Simulation summary

crystal & system & theory & Hirshfeld charge q(Ta) [e] & least positive Hirshfeld partial charge among the chlorine atoms [e] & most positive Cl net atomic charge by Hirshfeld partitioning [e] & Hirshfeld partial charge on the hexafluoroacetylacetonate ligand [e] & Hirshfeld ρ$_s$(Ta) & lowest spin population on an individual chlorine atom from Hirshfeld analysis \\
\hline
gaseous TaCl4(hfac)⁻ & doublet, anion of: tetrachloro(hexafluoroacetylacetonato)tantalum & ωB97X-D3(BJ) & 0.63 & -0.26 & -0.24 & -0.63 & 0.11 & 0.01 \\